crystal & space group & case & functional & remark & result \\
\hline
molybdite (MoO3) & - & point defect Se_O, Wyckoff 4c, CN = 1 (Mo), d_avg = 1.67 Å, μi = μi(elemental phase) & DFT-HSE06 & an unsure finite-size correction; a lower state may be missing; not checked against measurements & formation energy E_f of the defect with charge +6 for a Fermi level at the top of the valence band -7.27 eV \\
Ge4Se3S & P-1 & point defect H_S, chemically ordered alloy, growth conditions giving the lowest formation energy, Δμ(H) = -0.71 eV, Δμ(S) = -0.6 eV with respect to elemental H and S & r2SCAN+rVV10 with HSE06 band edges & not checked against measurements & formation energy E_f of the defect with charge +1 for a Fermi level at the top of the valence band 1.87 eV; formation energy E_f of the defect with charge 0 for a Fermi level at the top of the valence band 2.70 eV; formation energy E_f of the defect with charge -1 for a Fermi level at the top of the valence band 3.35 eV; ΔHf (EF = E_VBM + Eg/2) 2.59 eV \\
Al2SbAs & P-4m2 & point defect Sn_Al, chemically ordered alloy, growth conditions giving the lowest formation energy, Δμ(Sn) = -0.01 eV, Δμ(Al) = -0.48 eV with respect to elemental Sn and Al & r2SCAN+rVV10 with HSE06 band edges + a hydrogenic model with r2SCAN's band mass & not checked against measurements & formation energy E_f of the defect with charge 0 for a Fermi level at the top of the valence band 1.05 eV \\
GaAl7N8 & Cm & point defect Sc_Ga, chemically ordered alloy, growth conditions giving the lowest formation energy, Δμ(Sc) = -3.06 eV, Δμ(Ga) = 0 eV with respect to elemental Sc and Ga & r2SCAN with HSE06 band edges & not checked against measurements & formation energy E_f of the defect with charge 0 for a Fermi level at the top of the valence band 1.28 eV; formation energy E_f of the defect with charge -1 for a Fermi level at the top of the valence band 6.89 eV; ΔHf (EF = E_VBM + Eg/2) 1.28 eV \\
zircon-type ZrSiO4 & - & point defect Mo_Zr, dopant-favourable growth limit, (Δμ_Mo, Δμ_Zr) = (-2.09, -7.24) eV with respect to the elements & r2SCAN with HSE06 band edges & not checked against measurements & formation energy E_f of the defect with charge +2 for a Fermi level at the top of the valence band -3.36 eV; formation energy E_f of the defect with charge +1 for a Fermi level at the top of the valence band -1.39 eV; formation energy E_f of the defect with charge 0 for a Fermi level at the top of the valence band 1.74 eV; formation energy E_f of the defect with charge -1 for a Fermi level at the top of the valence band 6.13 eV; formation energy E_f of the defect with charge -2 for a Fermi level at the top of the valence band 13.50 eV; ΔHf (EF = E_VBM + Eg/2) 1.74 eV \\
rutile MgF2 & P42/mnm & interstitial Fe, with the pure elements as reservoirs & DFT-HSE06 & a lower state may be missing; the guest may have taken a host atom's site; a hybrid suits this metal reservoir poorly; not checked against measurements & formation energy E_f of the defect with charge -1 for a Fermi level at the top of the valence band 15.13 eV \\
MgZnSe2 & P-4m2 & P on Zn's site, an ordered alloy, in the growth that favours it most, with chemical potentials relative to the elements of 0 eV for P and -1.31 eV for Zn & r2SCAN+rVV10 with HSE06 band edges & not checked against measurements & formation energy E_f of the defect with charge +2 for a Fermi level at the top of the valence band 0.21 eV; formation energy E_f of the defect with charge +1 for a Fermi level at the top of the valence band 0.71 eV; formation energy E_f of the defect with charge 0 for a Fermi level at the top of the valence band 2.40 eV; formation energy E_f of the defect with charge -1 for a Fermi level at the top of the valence band 4.72 eV; formation energy E_f of the defect with charge -2 for a Fermi level at the top of the valence band 7.38 eV; ΔHf (EF = E_VBM + Eg/2) 2.19 eV \\
rock-salt PbSe & Fm-3m & Sn on Pb's site, in the growth that favours it most, with chemical potentials relative to the elements of -0.58 eV for Sn and -0.96 eV for Pb & r2SCAN+rVV10 with HSE06 band edges & not checked against measurements & formation energy E_f of the defect with charge 0 for a Fermi level at the top of the valence band 0.12 eV; ΔHf (EF = E_VBM + Eg/2) 0.12 eV \\